DFT results

With LAK on r2SCAN geometries, we obtain for a Zn atom (bonded to 5 O at 1.91 to 2.43 Å) in underdense amorphous InGaZnO4 of density 5.53 g/cm³ (defect-free, melt-quenched sample 7) (remark: such values missed their lab check; a learned potential made the glass; the sign means little, as η is near 1) a quadrupole coupling C_Q of ⁶⁷Zn of -27.1 MHz.